Simulation summary

elementary step Al(C2H5)3Br* → Al(C2H5)2Br* + C2H5* on Al3Sc(111) with mixed Al/Sc termination by rev-vdW-DF2 (remark: DFT didn't follow the whole path) → transition-state Al–C bond length for the bond being broken 2.19 angstrom, imaginary frequency of the transition state (magnitude, rigid slab) 291 1/cm, total net Bader charge of the adsorbed species in the TS geometry -0.75 e, ZPE(TS) − ZPE(reactant state) -0.02 eV
reaction Al(C2H5)3* → Al(C2H5)2* + C2H5* on Al-terminated RuAl(100) precovered with 4.7 C2H5 per nm², surface cell area 1.07 nm² by rev-vdW-DF2 (remark: the barrier may be too high, as the path starts above the reactants' lowest state; the layer rearranges into a higher form than its reference, and a lower one may exist) → transition-state Al–C bond length for the bond being broken 2.58 angstrom, imaginary frequency of the transition state (magnitude, rigid slab) 61 1/cm, total net Bader charge of the adsorbed species in the TS geometry -0.78 e, ZPE(TS) − ZPE(reactant state) 0.03 eV